First-principles data

Task: estimate the hybrid DFT (HSE06) result for an As atom (bonded to 1 Ga at 2.42 Å, 1 Al at 2.57 Å and 1 In at 2.69 Å; 4.2 Å from the defect's centre; 0.6 Å into the In0.5Ga0.5As from the interface) at an As dangling bond (backed by one As, one Ga and one In) with O in place of the As (charge -2; 1.6 Å into the In0.5Ga0.5As from the interface) in a stack of Al2O3 on the As-terminated (001) face of In0.5Ga0.5As (remark: one small model of the interface; the alloy is an ordered stand-in; includes a wider rearrangement of the stack).
Answer: q_As (IAO, ground state) -0.36 e